| formula | symmetry | system | method | remark | formation energy [eV] |
|---|---|---|---|---|---|
| orthorhombic NiRuMoW | Pmmm | neutral W-on-Ni antisite defect (W<sub>Ni</sub>), vs. pure elements, 32 atoms/cell | N12 | doubtful: it includes the strain energy of another functional's geometry | 1.48 |